First-principles data

- AuInO2 in R-3m: r2SCAN+SOC (remark: The undoped crystal's own electrons and holes change the coefficient by 10 μV/K or more up to 10¹⁸ per cm³ at 300 K, up to 10²⁰ at 600 K and up to 10²⁰ at 900 K, and the second set's often at heavier doping and lower temperature too. Those values hang on the gap, and on giving electrons and holes the same relaxation time. r2SCAN usually makes a gap too narrow. HSE06 gives these bands a gap of 0.95 eV) S (undoped, τ ∝ 1/DOS, 300 K) -338 μV/K, S (undoped, τ ∝ 1/DOS, 600 K) -195 μV/K, S (undoped, τ ∝ 1/DOS, 900 K) -150 μV/K
- Ag2MgGeSe4 in I-4, p-type conduction: HSE06+SOC max. power factor/τ (Seebeck magnitude ≥ 100 μV/K, T = 300 K) 9.8 ×10¹⁰ W/(m K² s)